Simulation summary

YWB4 [Pbam] / r2SCAN+rVV10 / net magnetization 0.0 μB per atom